Simulation summary

* an O vacancy in amorphous In-Ga-Mg oxide (In:Ga:Mg = 1:1:1), mean over 5 sites with 1 In + 1 Ga + 1 Mg around the O site: HSE06 hybrid DFT (remark: a learned potential made the glass; not checked against measurements) lowest single-hop vacancy migration barrier, charge +2 0.56 eV